Relaxed structures from a DFT study of interstitial O near the interface of Al2O3 on As-terminated In0.5Ga0.5As(001)

They can include metastable forms and reference structures, such as a clean host or a free molecule. Learned potentials proposed many of the starting structures, and made any amorphous part.

A periodic cell (Al58As56Ga24H4In24O82, charge +1, net moment 1 μB), relaxed in r2SCAN:
248
Lattice="11.849 0 0 0 11.7451 0 -0.5169 -0.4714 31.2563" pbc="T T T"
As 0.912 0.767 0.225
As 7.924 2.092 0.211
As 4.124 4.73 0.182
As 8.137 7.732 0.254
As 10.646 4.88 0.363
H 5.22 5.77 0.36
As 0.652 6.562 0.411
As 9.575 9.729 0.616
As 3.948 9.934 0.637
In 11.79 2.818 1.542
Ga 8.506 0.047 1.714
In 5.736 3.002 1.656
In 5.941 8.638 1.66
Ga 2.602 11.691 1.735
Ga 2.575 5.753 1.817
Ga 9.037 5.96 1.869
In 11.659 8.638 1.854
As 4.147 1.413 3.064
As 10.064 1.444 3.064
As 7.391 4.469 3.094
As 4.11 7.258 3.115
As 7.265 10.243 3.225
As 1.402 4.207 3.258
As 1.399 10.148 3.264
As 10.146 7.327 3.52
In 11.583 -0.059 4.608
Ga 2.866 2.875 4.636
Ga 8.688 2.878 4.571
In 5.648 -0.053 4.685
In 5.725 5.803 4.653
Ga 2.803 8.708 4.7
Ga 8.63 8.8 4.742
In 11.746 5.711 4.806
As 1.398 1.455 5.995
As 7.323 1.416 6.077
As 4.185 4.298 6.147
As 10.024 4.281 6.143
As 9.987 10.262 6.115
As 1.482 7.244 6.213
As 7.27 7.298 6.158
As 4.107 10.198 6.181
Ga 2.721 0.05 7.482
In 11.547 8.707 7.505
Ga 8.662 -0.045 7.599
In 5.763 2.826 7.645
In 11.668 2.831 7.594
Ga 8.67 5.792 7.593
Ga 2.826 5.744 7.657
In 5.687 8.726 7.707
As 1.161 10.442 8.779
As 4.147 1.327 9.078
As 10.093 1.339 9.062
As 1.431 4.277 9.072
As 7.403 4.262 9.089
As 4.294 7.042 9.133
As 10.06 7.225 9.076
As 7.355 10.201 9.086
O 2.341 9.235 9.276
Ga 2.804 2.811 10.542
Ga 8.767 2.804 10.533
In 11.652 5.716 10.548
In 5.754 -0.136 10.604
In 11.637 -0.076 10.642
In 5.829 5.63 10.644
Ga 8.71 8.715 10.563
Ga 3.01 8.384 10.742
As 1.436 1.39 12.031
As 7.39 1.393 12.018
As 7.352 7.225 12.037
As 4.155 4.21 12.091
As 10.11 4.208 12.054
As 1.391 7.103 12.082
As 4.25 10.04 12.067
As 10.098 10.141 12.072
Ga 2.824 -0.176 13.345
Ga 8.701 5.708 13.43
Ga 8.776 -0.032 13.5
Ga 2.698 5.615 13.546
In -0.156 8.639 13.547
In -0.141 2.792 13.629
In 5.827 2.811 13.584
In 5.814 8.627 13.662
As 4.168 1.227 14.819
As 1.452 10.238 14.847
As 10.005 7.127 14.908
As 7.462 10.262 14.936
As 4.039 7.091 14.956
As 7.343 4.41 15.064
As 10.147 1.329 15.154
As 1.412 4.216 15.194
Ga 2.874 8.834 16.295
In 5.65 -0.225 16.395
Ga 2.803 2.489 16.441
Ga 8.825 8.767 16.358
Ga 8.717 2.919 16.473
In 11.554 5.771 16.522
In -0.076 -0.246 16.64
In 5.544 5.695 16.604
As 0.789 7.957 17.532
As 6.608 7.955 17.521
H 8.441 0.321 17.742
As 2.14 0.554 17.809
As 7.333 1.357 17.766
As 4.573 3.487 17.789
As 4.689 9.581 17.884
As 10.679 9.448 17.969
As 9.984 4.492 18.245
H 1.131 7.679 18.983
Al 2.995 3.95 19.441
O 9.593 -0.266 19.738
O 1.391 4.655 19.749
O 6.866 5.883 19.829
Al -0.176 3.726 19.859
Al 6.911 7.831 19.916
O -0.009 1.938 19.964
Al 8.623 5.695 19.965
Al 1.57 1.04 20.095
Al 7.459 1.734 20.19
O 6.928 9.6 20.198
O 4.504 0.351 20.31
O 8.767 7.469 20.396
Al 10.393 1.028 20.491
O 9.131 2.316 20.514
Al 8.316 10.656 20.521
O 3.804 5.158 20.564
Al 5.606 10.81 20.608
Al 4.497 1.969 20.738
O 2.728 2.499 20.676
O 6.097 2.795 20.699
O 7.111 0.157 20.944
Al 5.461 5.736 20.878
Al 2.111 5.837 21.042
O 5.441 7.502 21.092
O 1.146 -0.133 21.299
O 2.615 7.511 21.421
O 11.136 3.847 21.585
O 8.733 4.942 21.593
O 0.367 6.382 21.605
Al 9.843 8.231 21.65
O -0.312 8.882 21.856
O 9.121 9.854 21.878
Al 9.327 3.308 22.005
Al 4.128 8.305 22.012
O 4.711 10.025 22.004
O 10.492 0.715 22.271
O 6.231 5.119 22.407
Al 1.064 7.834 22.415
Al 0.65 10.386 22.379
O 4.413 2.641 22.49
Al 6.172 3.318 22.453
O 1.97 4.748 22.496
O 7.785 2.535 22.633
Al 0.17 4.975 22.623
Al 2.697 3.173 22.69
Al 7.919 5.888 22.905
O 9.282 7.148 22.978
O 1.916 9.375 23.062
Al 9.735 10.838 23.21
Al 11.403 1.825 23.326
O 1.232 2.398 23.291
Al 4.778 10.96 23.566
O 5.881 0.724 23.745
O 10.087 2.975 23.664
O 4.09 7.705 23.721
O 11.407 10.723 23.825
O 8.461 0.002 23.996
Al 7.465 1.459 23.996
O 3.519 0.496 24.105
O 1.221 7.263 24.118
O 7.086 7.047 24.22
O 6.108 3.134 24.307
O 11.427 5.147 24.309
Al 4.622 1.927 24.408
O 8.305 4.84 24.368
O 6.118 9.98 24.355
O 9.05 9.423 24.532
O 3.212 3.283 24.596
Al 8.803 7.702 24.609
Al 2.57 8.539 24.579
Al 5.392 7.176 24.773
Al 9.942 4.273 24.879
O 3.751 9.95 24.855
Al 7.7 10.429 24.941
O -0.047 1.402 25.018
Al 6.672 4.617 25.085
Al 1.522 2.391 25.181
O 5.113 5.47 25.255
Al 0.821 6.007 25.335
Al -0.134 -0.291 25.397
Al 3.005 -0.31 25.661
O 7.898 1.647 25.788
Al 3.604 4.597 25.781
O 2.495 5.896 25.944
O 9.563 6.944 25.944
Al 5.305 9.838 25.977
O 1.343 10.73 25.956
O 4.927 1.948 26.243
O 0.984 3.714 26.201
O 2.439 1.296 26.265
O 5.325 8.079 26.311
O 9.856 3.439 26.431
O 2.226 8.424 26.352
O 10.31 0.015 26.476
Al 9.526 1.648 26.578
O 7.089 10.262 26.582
Al 6.548 2.312 26.725
O 6.814 4.075 26.733
O 0.296 6.655 26.931
O 4.398 11.096 26.877
Al 10.588 7.525 27.21
O 11.141 9.22 27.263
O 3.508 3.835 27.429
Al 1.126 9.538 27.356
Al 3.496 2.018 27.507
Al 2.157 6.951 27.475
Al 1.102 3.647 27.948
Al 5.213 7.597 28.036
Al 10.603 10.794 27.977
Al 7.661 10.017 28.246
Al 9.688 3.694 28.273
Al 6.753 4.814 28.329
O 3.839 6.513 28.258
O 9.373 1.918 28.355
O 6.884 1.999 28.394
O 6.588 6.551 28.414
O 8.354 8.46 28.372
O 0.436 11.101 28.397
O 1.831 2.117 28.592
O 11.348 4.103 28.647
Al 4.737 11.216 28.634
O 8.458 4.889 28.747
O 1.694 5.271 28.679
O 1.756 8.409 28.702
O 9.03 11.102 28.71
O 10.308 6.754 28.802
O 4.688 9.125 28.786
O 4.429 1.322 28.891
Al 3.621 4.865 28.952
O 6.523 11.164 29.012
Al 8.42 6.842 29.051
Al 7.998 0.806 29.18
O 5.416 4.073 29.2
O 2.947 11.015 29.16
Al 1.531 0.454 29.33
Al -0.087 5.749 29.255
Al 3.051 9.258 29.551
Al 5.663 2.331 29.668
H 9.473 9.439 30.439

A periodic cell (Al58As56Ga24H4In24O82, charge +1, net moment 1 μB), relaxed in r2SCAN:
248
Lattice="11.849 0 0 0 11.7451 0 -0.5169 -0.4714 31.2563" pbc="T T T"
As 0.91 0.766 0.22
As 7.924 2.092 0.21
As 4.118 4.717 0.179
As 8.137 7.731 0.246
As 10.641 4.876 0.364
H 5.211 5.76 0.361
As 0.655 6.548 0.422
As 9.58 9.725 0.609
As 3.934 9.928 0.632
In 11.784 2.812 1.54
In 5.934 8.637 1.64
Ga 8.511 0.045 1.707
In 5.73 2.996 1.655
Ga 2.596 11.69 1.734
Ga 2.574 5.726 1.83
In 11.662 8.634 1.85
Ga 9.029 5.959 1.864
As 4.133 1.414 3.068
As 10.065 1.442 3.067
As 7.386 4.466 3.09
As 4.108 7.253 3.103
As 7.255 10.243 3.204
As 1.395 4.178 3.274
As 1.396 10.149 3.262
As 10.14 7.329 3.511
In 11.586 -0.058 4.616
Ga 8.688 2.882 4.568
In 5.715 5.795 4.646
In 5.654 -0.044 4.668
Ga 2.847 2.843 4.675
Ga 2.803 8.702 4.687
Ga 8.615 8.803 4.721
In 11.735 5.707 4.793
As 1.418 1.386 6.064
As 7.313 1.429 6.069
As 4.168 4.306 6.15
As 10.027 4.277 6.142
As 7.282 7.279 6.14
As 9.957 10.273 6.091
As 1.471 7.247 6.191
As 4.14 10.176 6.158
Ga 2.785 -0.038 7.547
In 11.526 8.711 7.457
Ga 8.651 -0.029 7.589
In 5.761 2.845 7.638
In 11.678 2.83 7.595
Ga 8.68 5.793 7.599
Ga 2.81 5.763 7.655
In 5.732 8.721 7.684
As 1.091 10.436 8.786
As 10.039 1.397 9.05
As 4.167 1.341 9.084
As 1.43 4.289 9.073
As 7.365 4.306 9.091
As 4.243 7.121 9.116
As 10.069 7.24 9.066
As 7.362 10.212 9.083
O 1.695 8.99 9.595
Ga 2.802 2.819 10.542
Ga 8.731 2.851 10.534
In 5.773 -0.116 10.603
In 11.586 -0.014 10.602
In 5.778 5.69 10.628
In 11.667 5.748 10.55
Ga 8.718 8.724 10.556
Ga 2.946 8.386 10.77
As 1.418 1.398 12.014
As 7.403 1.399 12.023
As 10.107 4.231 12.042
As 7.347 7.237 12.024
As 4.227 10.058 12.025
As 4.161 4.211 12.088
As 1.417 7.039 12.147
As 10.119 10.144 12.052
Ga 2.807 -0.169 13.326
Ga 8.692 5.715 13.423
Ga 8.79 -0.042 13.49
In -0.141 8.629 13.53
In -0.153 2.8 13.618
In 5.829 2.81 13.58
Ga 2.703 5.561 13.592
In 5.789 8.632 13.632
As 4.158 1.227 14.806
As 1.451 10.238 14.836
As 10 7.135 14.895
As 7.449 10.259 14.912
As 4.04 7.085 14.954
As 10.147 1.327 15.146
As 7.341 4.411 15.06
As 1.4 4.185 15.222
Ga 2.874 8.833 16.285
Ga 8.814 8.77 16.342
In 5.646 -0.225 16.378
Ga 2.799 2.465 16.453
Ga 8.715 2.917 16.465
In 11.544 5.774 16.515
In -0.075 -0.246 16.63
In 5.548 5.697 16.604
As 0.783 7.961 17.52
As 6.608 7.959 17.518
H 8.438 0.316 17.73
As 2.142 0.529 17.815
As 7.331 1.352 17.757
As 4.571 3.482 17.786
As 4.688 9.582 17.872
As 10.669 9.451 17.954
As 9.98 4.493 18.241
H 1.122 7.684 18.971
Al 2.994 3.953 19.437
O 9.593 -0.263 19.733
O 1.39 4.657 19.744
O 6.865 5.885 19.825
Al -0.177 3.728 19.853
Al 6.91 7.834 19.912
O -0.009 1.94 19.956
Al 8.621 5.696 19.961
Al 1.569 1.04 20.093
Al 7.46 1.734 20.181
O 6.927 9.603 20.196
O 4.508 0.356 20.305
O 8.766 7.47 20.394
Al 10.393 1.03 20.487
O 9.13 2.318 20.51
Al 8.318 10.657 20.517
O 3.804 5.16 20.559
Al 5.608 10.815 20.607
Al 4.498 1.975 20.727
O 2.726 2.5 20.67
O 6.101 2.797 20.694
O 7.113 0.16 20.942
Al 5.46 5.739 20.875
Al 2.111 5.839 21.037
O 5.441 7.505 21.088
O 1.144 -0.129 21.3
O 2.614 7.513 21.415
O 11.136 3.848 21.58
O 8.732 4.944 21.59
O 0.367 6.384 21.6
Al 9.842 8.231 21.647
O -0.313 8.884 21.852
O 9.121 9.854 21.874
Al 9.327 3.309 22
Al 4.127 8.308 22.007
O 4.711 10.028 22.001
O 10.491 0.717 22.267
Al 6.173 3.32 22.447
O 6.23 5.121 22.404
Al 1.064 7.836 22.409
Al 0.648 10.388 22.376
O 4.413 2.644 22.482
O 1.97 4.749 22.491
O 7.786 2.538 22.632
Al 0.17 4.975 22.617
Al 2.697 3.173 22.684
Al 7.919 5.889 22.902
O 9.283 7.149 22.976
O 1.916 9.377 23.056
Al 9.733 10.836 23.208
Al 11.402 1.825 23.321
O 1.231 2.4 23.287
Al 4.777 10.962 23.562
O 5.88 0.726 23.74
O 10.088 2.977 23.66
O 4.09 7.707 23.716
O 11.405 10.723 23.822
O 8.461 0.003 23.994
Al 7.465 1.459 23.992
O 3.519 0.498 24.101
O 1.223 7.266 24.111
O 7.086 7.049 24.216
O 6.106 3.135 24.303
O 11.428 5.149 24.304
Al 4.622 1.929 24.404
O 8.305 4.842 24.365
O 6.118 9.981 24.351
O 9.049 9.424 24.527
O 3.213 3.284 24.591
Al 8.802 7.703 24.607
Al 2.57 8.54 24.573
Al 5.392 7.177 24.769
Al 9.943 4.274 24.875
O 3.751 9.952 24.85
Al 7.699 10.43 24.939
O -0.047 1.402 25.013
Al 6.672 4.617 25.081
Al 1.522 2.391 25.177
O 5.112 5.471 25.252
Al 0.821 6.011 25.327
Al -0.135 -0.29 25.393
Al 3.004 -0.309 25.657
O 7.896 1.648 25.785
Al 3.604 4.598 25.776
O 2.493 5.895 25.938
O 9.56 6.946 25.945
Al 5.304 9.839 25.973
O 1.342 10.73 25.951
O 4.926 1.948 26.24
O 0.983 3.711 26.198
O 2.438 1.296 26.261
O 5.323 8.079 26.307
O 2.227 8.425 26.347
O 9.855 3.439 26.427
O 10.31 0.016 26.473
Al 9.525 1.648 26.573
O 7.089 10.261 26.579
Al 6.546 2.312 26.723
O 6.812 4.075 26.73
O 0.297 6.658 26.921
O 4.397 11.096 26.873
Al 10.59 7.523 27.208
O 11.14 9.22 27.26
Al 1.125 9.538 27.35
O 3.507 3.836 27.425
Al 3.495 2.019 27.503
Al 2.153 6.951 27.469
Al 1.099 3.646 27.944
Al 5.211 7.596 28.031
Al 10.602 10.794 27.974
Al 7.661 10.016 28.243
Al 9.686 3.694 28.268
Al 6.75 4.815 28.325
O 3.836 6.512 28.254
O 9.37 1.918 28.35
O 6.882 2.001 28.393
O 6.587 6.551 28.409
O 8.356 8.46 28.371
O 0.436 11.101 28.392
O 1.83 2.118 28.589
O 11.346 4.099 28.646
Al 4.736 11.216 28.63
O 8.457 4.89 28.742
O 1.69 5.271 28.677
O 1.753 8.409 28.696
O 9.029 11.102 28.706
O 10.312 6.751 28.802
O 4.687 9.124 28.782
O 4.427 1.323 28.888
Al 3.618 4.865 28.948
Al 8.421 6.84 29.046
O 6.522 11.164 29.008
Al 7.995 0.805 29.176
O 5.414 4.076 29.198
O 2.947 11.016 29.157
Al 1.53 0.454 29.325
Al -0.09 5.741 29.266
Al 3.048 9.258 29.544
Al 5.66 2.333 29.667
H 9.478 9.434 30.431

A periodic cell (Al58As56Ga24H4In24O82, charge +1, net moment 1 μB), relaxed in r2SCAN:
248
Lattice="11.849 0 0 0 11.7451 0 -0.5169 -0.4714 31.2563" pbc="T T T"
As 7.905 2.095 0.203
As 4.114 4.717 0.205
As 0.937 0.775 0.251
As 8.169 7.731 0.261
As 10.662 4.863 0.412
H 5.202 5.764 0.387
As 0.676 6.527 0.485
As 9.635 9.718 0.595
As 3.943 9.904 0.656
In -0.026 2.811 1.6
Ga 8.533 0.045 1.654
In 5.73 3.01 1.669
In 5.968 8.646 1.667
Ga 2.602 11.662 1.764
Ga 2.591 5.694 1.903
Ga 9.047 5.967 1.891
In 11.682 8.623 1.903
As 10.041 1.44 3.044
As 4.146 1.403 3.085
As 7.391 4.479 3.099
As 4.119 7.271 3.131
As 7.364 10.23 3.195
As 1.393 10.163 3.32
As 1.403 4.159 3.392
As 10.145 7.328 3.555
In 5.811 0.021 4.589
Ga 8.72 2.915 4.566
In 11.42 11.596 4.604
In 5.708 5.793 4.657
Ga 2.828 8.731 4.731
Ga 2.879 2.768 4.763
Ga 8.669 8.813 4.823
In 11.75 5.761 4.883
As 1.143 1.388 6.054
As 7.411 1.444 6.076
As 4.386 10.162 6.058
As 4.204 4.274 6.186
As 10.01 4.326 6.175
As 7.284 7.259 6.159
As 1.534 7.284 6.26
As 10.051 10.146 6.281
Ga 8.717 -0.036 7.619
In 5.952 2.954 7.617
Ga 8.736 5.882 7.625
Ga 3.447 -0.099 7.692
In 11.54 2.849 7.693
Ga 2.833 5.734 7.658
In 5.787 8.683 7.74
In 0.123 8.872 7.851
As 1.163 11.391 7.873
As 1.42 4.273 9.069
As 7.384 4.462 9.149
As 4.042 7.29 9.123
As 10.162 7.314 9.073
As 7.392 10.209 9.112
As 10.039 1.318 9.182
As 4.432 1.496 9.171
O 1.078 9.482 9.803
In 0.056 11.444 10.399
Ga 2.802 2.824 10.537
Ga 8.687 2.85 10.533
In 11.618 5.709 10.563
In 5.654 5.838 10.61
Ga 2.504 8.615 10.62
Ga 8.764 8.729 10.578
In 5.837 -0.156 10.691
As 1.441 1.326 11.933
As 4.115 10.04 11.927
As 7.336 7.26 12.008
As 10.177 10.197 11.994
As 7.397 1.427 12.076
As 4.147 4.248 12.068
As 10.069 4.203 12.05
As 1.336 7.067 12.125
Ga 2.827 -0.163 13.314
Ga 8.661 5.715 13.41
Ga 8.83 -0.024 13.466
In -0.153 2.739 13.547
Ga 2.687 5.608 13.549
In -0.203 8.646 13.53
In 5.798 2.845 13.588
In 5.725 8.652 13.562
As 4.145 1.243 14.804
As 1.442 10.243 14.812
As 7.433 10.266 14.844
As 4.021 7.105 14.937
As 9.96 7.134 14.888
As 10.159 1.328 15.146
As 1.378 4.179 15.146
As 7.329 4.424 15.065
In 5.66 -0.212 16.347
Ga 8.772 8.777 16.313
Ga 2.858 8.851 16.273
Ga 2.778 2.489 16.435
Ga 8.719 2.926 16.458
In 11.531 5.763 16.471
In 5.531 5.72 16.59
In -0.069 11.492 16.622
As 0.763 7.954 17.489
As 6.591 7.974 17.514
H 8.441 0.321 17.729
As 7.334 1.358 17.747
As 2.136 0.55 17.809
As 4.554 3.504 17.766
As 10.646 9.447 17.922
As 4.681 9.611 17.855
As 9.983 4.498 18.235
H 1.087 7.663 18.941
Al 2.992 3.952 19.438
O 9.593 -0.267 19.736
O 1.389 4.658 19.75
O 6.863 5.886 19.82
Al -0.18 3.731 19.852
Al 6.907 7.833 19.909
O -0.013 1.942 19.961
Al 8.621 5.697 19.96
Al 1.566 1.042 20.092
Al 7.453 1.735 20.174
O 6.924 9.602 20.196
O 4.498 0.351 20.316
O 8.762 7.47 20.398
Al 10.389 1.03 20.487
O 9.124 2.317 20.511
Al 8.315 10.656 20.515
O 3.804 5.158 20.563
Al 5.604 10.812 20.606
Al 4.492 1.968 20.744
O 2.726 2.501 20.672
O 6.092 2.793 20.698
O 7.109 0.16 20.934
Al 5.461 5.737 20.874
Al 2.111 5.837 21.041
O 5.439 7.503 21.088
O 1.139 -0.127 21.3
O 2.615 7.512 21.418
O 11.131 3.851 21.579
O 8.729 4.944 21.59
O 0.367 6.385 21.604
Al 9.838 8.231 21.653
O -0.316 8.885 21.854
O 9.115 9.854 21.878
Al 9.324 3.309 22.001
Al 4.128 8.306 22.01
O 4.713 10.025 22.006
O 10.485 0.715 22.27
O 6.23 5.12 22.405
Al 1.064 7.839 22.407
Al 0.647 10.389 22.377
O 4.409 2.643 22.494
Al 6.171 3.319 22.453
O 1.967 4.749 22.496
O 7.784 2.539 22.637
Al 0.167 4.975 22.619
Al 2.693 3.175 22.697
Al 7.918 5.887 22.905
O 9.279 7.147 22.984
O 1.915 9.381 23.058
Al 9.732 10.839 23.206
Al 11.4 1.822 23.324
O 1.228 2.397 23.295
Al 4.778 10.96 23.567
O 5.879 0.726 23.742
O 10.088 2.977 23.661
O 4.089 7.706 23.721
O 11.402 10.722 23.824
O 8.46 -0.002 24.001
Al 7.465 1.456 23.995
O 3.519 0.495 24.109
O 1.223 7.273 24.111
O 7.083 7.039 24.23
O 6.105 3.137 24.311
O 11.429 5.15 24.309
Al 4.619 1.928 24.409
O 8.306 4.839 24.369
O 6.117 9.983 24.361
O 9.049 9.416 24.534
O 3.206 3.281 24.6
Al 8.803 7.695 24.62
Al 2.568 8.543 24.577
Al 5.386 7.173 24.777
Al 9.944 4.272 24.879
O 3.75 9.95 24.856
Al 7.701 10.423 24.947
O -0.055 1.396 25.017
Al 6.671 4.623 25.086
Al 1.515 2.385 25.187
O 5.105 5.468 25.259
Al 0.816 6.026 25.325
Al -0.139 -0.297 25.398
Al 3.002 -0.313 25.664
O 7.897 1.648 25.787
Al 3.598 4.594 25.785
O 2.483 5.888 25.945
O 9.559 6.942 25.963
Al 5.303 9.834 25.981
O 1.338 10.726 25.961
O 4.922 1.948 26.244
O 0.972 3.694 26.217
O 2.435 1.29 26.269
O 5.319 8.074 26.316
O 9.854 3.437 26.432
O 2.228 8.424 26.354
O 10.309 0.009 26.483
Al 9.525 1.643 26.575
O 7.091 10.248 26.588
Al 6.544 2.316 26.719
O 6.811 4.079 26.736
O 0.298 6.666 26.915
O 4.395 11.089 26.882
Al 10.593 7.515 27.23
O 11.14 9.215 27.279
O 3.502 3.833 27.435
Al 1.125 9.534 27.361
Al 3.49 2.016 27.509
Al 2.142 6.949 27.475
Al 1.088 3.637 27.959
Al 5.204 7.588 28.04
Al 10.604 10.792 27.986
Al 9.68 3.687 28.269
Al 6.745 4.812 28.336
O 3.826 6.506 28.262
Al 7.666 10.004 28.251
O 9.364 1.912 28.351
O 6.876 1.998 28.388
O 6.583 6.549 28.426
O 8.368 8.448 28.38
O 0.436 11.1 28.411
O 1.83 2.111 28.602
Al 4.735 11.21 28.638
O 11.337 4.082 28.672
O 1.677 5.261 28.7
O 1.754 8.407 28.706
O 9.028 11.096 28.717
O 8.454 4.882 28.757
O 10.325 6.736 28.827
O 4.687 9.116 28.795
O 4.423 1.317 28.892
Al 3.607 4.86 28.958
O 6.524 11.157 29.012
Al 8.425 6.831 29.064
Al 7.987 0.799 29.172
O 5.405 4.072 29.209
O 2.95 11.008 29.176
Al 1.536 0.45 29.342
Al -0.098 5.71 29.328
Al 3.051 9.249 29.561
Al 5.657 2.327 29.664
H 9.575 9.367 30.422

A periodic cell (Al58As56Ga24H4In24O82, charge +2), relaxed in r2SCAN:
248
Lattice="11.849 0 0 0 11.7451 0 -0.5169 -0.4714 31.2563" pbc="T T T"
As 0.938 0.733 0.226
As 4.165 4.736 0.221
As 7.981 2.067 0.251
As 8.142 7.747 0.266
As 10.667 4.853 0.415
H 5.275 5.759 0.406
As 0.69 6.515 0.486
As 3.519 9.369 0.643
As 9.624 9.709 0.638
In -0.019 2.766 1.548
In 5.852 8.752 1.552
Ga 2.683 11.483 1.578
Ga 8.558 0.012 1.749
In 5.755 2.956 1.658
Ga 2.646 5.749 1.892
Ga 9.03 5.957 1.87
In 11.72 8.623 1.862
As 4.149 1.302 2.983
As 10.126 1.39 3.117
As 7.418 4.421 3.105
As 4.213 7.233 3.169
As 7.325 10.173 3.247
As 1.446 4.137 3.276
As 1.421 10.15 3.283
As 10.172 7.31 3.517
Ga 2.889 2.73 4.602
Ga 8.727 2.839 4.555
In 5.753 5.756 4.643
Ga 2.833 8.677 4.643
In 5.699 11.674 4.615
In 11.743 5.652 4.748
In 11.622 11.613 4.662
Ga 8.734 8.765 4.819
As 1.447 1.343 6.081
As 7.377 1.353 6.063
As 4.215 4.195 6.076
As 10.04 4.255 6.146
As 1.527 7.17 6.136
As 4.157 10.175 6.141
As 7.307 7.243 6.162
As 10.164 10.179 6.305
Ga 2.942 0.048 7.517
Ga 2.828 5.617 7.519
Ga 8.688 -0.099 7.603
In 11.686 2.793 7.559
In 5.872 2.869 7.557
Ga 8.688 5.771 7.586
In 5.721 8.701 7.634
In 11.72 8.474 7.653
As 10.031 1.382 9.035
As 4.227 1.504 9.048
As 1.394 4.285 9.036
As 4.189 7.033 8.988
As 7.367 4.323 9.101
As 10.013 7.189 9.13
As 7.318 10.184 9.08
O 1.376 9.008 9.235
As 1.811 10.757 9.495
Ga 2.579 8.06 10.45
In 5.682 -0.11 10.503
Ga 8.648 2.779 10.515
Ga 2.769 2.881 10.516
In 11.518 5.582 10.534
Ga 8.687 8.753 10.549
In 5.71 5.683 10.597
In 11.523 0.085 10.691
As 3.479 10.273 11.287
As 7.3 1.342 12.008
As 1.304 1.593 12.05
As 7.289 7.252 11.979
As 10.08 10.156 12.05
As 4.136 4.218 12.085
As 9.96 4.165 12.065
As 1.225 6.948 12.098
Ga 2.613 -0.106 13.221
Ga 8.613 5.708 13.421
Ga 8.755 -0.017 13.467
Ga 2.654 5.562 13.523
In -0.217 8.624 13.522
In 5.787 2.799 13.583
In 11.588 2.902 13.705
In 5.986 8.442 13.888
As 4.102 1.169 14.714
As 1.38 10.247 14.776
As 3.929 7.143 14.889
As 9.938 7.127 14.886
As 7.43 10.347 14.956
As 7.282 4.413 15.06
As 10.071 1.346 15.164
As 1.373 4.25 15.228
Ga 8.768 8.771 16.344
Ga 2.819 8.911 16.262
In 5.557 -0.18 16.42
Ga 2.768 2.452 16.387
Ga 8.652 2.934 16.515
In 11.498 5.804 16.539
In -0.125 -0.229 16.6
In 5.461 5.724 16.554
As 0.744 8.003 17.494
As 6.552 7.96 17.497
H 8.367 0.322 17.749
As 2.108 0.51 17.749
As 4.535 3.522 17.676
As 7.268 1.37 17.809
As 4.627 9.579 17.849
As 10.624 9.48 17.93
As 9.972 4.497 18.255
H 1.1 7.749 18.943
Al 3.016 3.948 19.411
O 9.623 -0.231 19.722
O 1.412 4.667 19.734
O 6.872 5.909 19.807
O 0.005 1.964 19.929
Al -0.153 3.749 19.866
Al 6.917 7.855 19.908
Al 1.577 1.05 20.04
Al 8.624 5.717 19.976
O 6.947 9.636 20.156
O 4.561 0.335 20.307
Al 7.456 1.758 20.255
O 8.773 7.494 20.386
Al 10.412 1.063 20.493
O 9.137 2.346 20.514
O 2.77 2.456 20.494
O 3.827 5.162 20.525
Al 8.358 10.674 20.504
O 6.055 2.789 20.717
Al 5.673 10.837 20.69
Al 4.469 1.934 20.798
Al 5.471 5.759 20.866
O 7.167 0.166 20.998
Al 2.139 5.84 21.026
O 5.455 7.531 21.074
O 1.155 -0.116 21.255
O 2.645 7.515 21.399
O 11.156 3.867 21.589
O 8.739 4.967 21.599
O 0.392 6.394 21.585
Al 9.862 8.243 21.652
O -0.289 8.897 21.827
O 9.147 9.87 21.864
Al 9.338 3.333 22.015
Al 4.144 8.325 22.017
O 4.757 10.037 22.037
O 10.515 0.76 22.27
O 6.231 5.141 22.393
Al 1.093 7.856 22.381
Al 0.673 10.409 22.353
O 4.362 2.669 22.501
Al 6.152 3.342 22.463
O 1.993 4.779 22.499
O 7.78 2.559 22.618
Al 0.185 5.004 22.628
Al 2.722 3.263 22.893
Al 7.92 5.909 22.921
O 9.301 7.162 22.978
O 1.956 9.4 23.019
Al 9.746 10.845 23.212
Al 11.412 1.858 23.348
O 1.246 2.439 23.354
Al 4.801 10.979 23.6
O 5.893 0.759 23.725
O 10.094 3.012 23.675
O 4.112 7.717 23.718
O 11.427 10.734 23.801
O 8.485 0.027 23.999
Al 7.483 1.48 23.997
O 3.544 0.516 24.14
O 1.238 7.305 24.086
O 7.102 7.082 24.208
O 6.103 3.16 24.304
O -0.394 5.172 24.32
O 8.306 4.859 24.382
O 6.151 10.027 24.385
Al 4.649 1.932 24.462
O 9.075 9.445 24.518
Al 8.825 7.722 24.613
Al 2.591 8.57 24.563
O 3.243 3.311 24.669
Al 5.412 7.193 24.783
Al 9.957 4.311 24.903
O 3.779 9.964 24.859
O -0.058 1.394 25.032
Al 7.738 10.456 24.97
Al 6.684 4.618 25.119
Al 1.499 2.369 25.262
O 5.134 5.49 25.281
Al 0.821 6.095 25.325
Al -0.134 -0.308 25.395
Al 3.028 -0.307 25.688
O 7.91 1.665 25.793
Al 3.628 4.631 25.846
O 2.478 5.893 25.946
O 9.588 6.959 25.945
O 1.359 10.731 25.933
Al 5.341 9.849 26.004
O 2.465 1.291 26.306
O 4.96 1.955 26.276
O 0.973 3.67 26.275
O 5.352 8.09 26.319
O 2.244 8.428 26.323
O 9.865 3.457 26.444
O 10.311 0.008 26.477
Al 9.55 1.657 26.582
O 7.134 10.258 26.606
Al 6.577 2.311 26.774
O 6.827 4.076 26.762
O 0.306 6.696 26.922
O 4.429 11.105 26.89
Al 10.591 7.542 27.243
O 11.158 9.236 27.265
Al 1.148 9.544 27.345
O 3.537 3.848 27.47
Al 2.161 6.976 27.48
Al 3.517 2.028 27.553
Al 1.109 3.643 28.009
Al 10.637 10.809 27.991
Al 5.228 7.609 28.05
O 3.853 6.516 28.246
Al 9.705 3.696 28.291
Al 7.708 10.008 28.27
O 9.401 1.916 28.358
O 6.923 2.01 28.439
Al 6.771 4.83 28.358
O 6.607 6.567 28.436
O 8.419 8.451 28.37
O 0.477 11.118 28.377
O 1.871 2.124 28.64
O 11.358 4.097 28.704
O 1.7 5.28 28.716
O 1.788 8.434 28.668
O 9.07 11.098 28.74
Al 4.77 11.209 28.655
O 8.479 4.896 28.769
O 10.347 6.75 28.836
O 4.723 9.146 28.788
O 4.473 1.327 28.915
Al 3.633 4.886 28.987
O 6.565 11.163 29.026
Al 8.452 6.844 29.091
Al 8.029 0.794 29.206
O 5.443 4.083 29.236
O 2.989 11.028 29.188
Al 1.566 0.446 29.348
Al -0.071 5.736 29.332
Al 3.078 9.266 29.581
Al 5.692 2.341 29.704
H 9.524 9.438 30.464
